1. Ca$_{4}$Au$_{3}$Bi intermetallic (I4/mmm): r2SCAN Drude plasma energy ħΩ_p 4.15 eV, rms Fermi velocity ⟨v_F²⟩^(1/2) 6.30 ×10⁵ m/s, figure of merit ρ$_{0λ}$ 19.4 ×10⁻¹⁶ Ω m², ω$_{p}$,min 4.02 eV, maximum plasma energy ħω_p 4.20 eV, ρλ product along the best axis 19.0 ×10⁻¹⁶ Ω m²